First-principles data

| compound | space group | system | theory | remark | result |
|---|---|---|---|---|---|
| NaYSi2O6 | P4/mmm, #123 | under an applied pressure of 4 GPa | PET-OMat-S (machine-learned potential) | - | elastic constant C44 192.4 GPa |
| IrPt2PdSi4 | Pm, #6 | -1% equibiaxial strain in (001) | r²SCAN | - | lattice constant a 5.468 Å; lattice constant b 3.526 Å; lattice constant c 6.064 Å; density 11.38 g/cm³; mean distance to the nearest neighbour 2.406 Å; shortest distance from Pd to its first shell of neighbours 2.406 Å |
| ordered Hf0.5Zr0.5NbO4 | Pmm2, #25 | +1.5% equibiaxial strain in (001) | r²SCAN | doubtful: the average over energy may be far from the value at the Fermi level itself, and can even change the other way | density of states within about 0.4 eV of the Fermi level 0.499 states/eV per atom |
| NbV3O8 | Cmmm, #65 | under +4.5% shear between [001] and [100] | GGA-PBE | - | net magnetic moment 0.33 μB per atom |
| MgGeN2 | P3m1, #156 | -1.5% equibiaxial strain in (0001) | MS2 | - | volume 11.8 Å³ per atom |
| AlBAs2 | C2/m, #12 | keeping the AlBSb2 lattice | r2SCAN+rVV10 | - | density of states within about 0.2 eV of the Fermi level 0.392 states/eV per atom |
| ordered Sn0.125Ge0.125Si0.75 | R3m, #160 | under an applied pressure of 3 GPa | GFN1-xTB (tight binding) | without LO-TO splitting | highest zone-center phonon frequency 483 cm⁻¹ |
| NbSiCSn | Cm, #8 | - | GGA-PBEsol | - | density 6.519 g/cm³; mean distance to the nearest neighbour 2.162 Å; lattice constant a 24.02 Å; lattice constant b 3.080 Å; lattice constant c 5.235 Å; β of the conventional cell 96.79 ° |
| ZrSeTe | - | isolated sheet | GGA-PBEsol | - | density of states within about 0.2 eV of the Fermi level 0.222 states/eV per atom |
| TiCrO2Br2 | Pmm2, #25 | keeping the TiCrO2Cl2 lattice | rVV10 | - | net magnetic moment 0.67 μB per atom |
| Sc2InAlN4 | P2/m | -1.5% biaxial strain in the (001) plane | GW (G0W0 from PBE) | - | theoretical smallest direct gap 2.595 eV |
| NaCu3O2 | R-3m | at 2.5 GPa | BLYP | - | mean electron effective mass 2.76 electron masses |